Calculated properties

With r²SCAN, we obtain for the recoil ejection of GeCl from the surface of Cl/Ge(100)-(2×1) (two Cl per dimer, one on each atom) (50° off-normal (outward) kick at a random open azimuth on the entire GeCl unit, its Ge 2.03 Å under the highest atom and 3-fold Ge-Ge bonded to the surface, 1.28 nm² surface cell at 0 K) a mean Ge-Ge bond length between it and the surface before the kick of 2.47 angstrom, a d_Ge–Cl (intragroup, before kick) of 2.16 angstrom and an initial net Bader charge of the group of -0.01 e.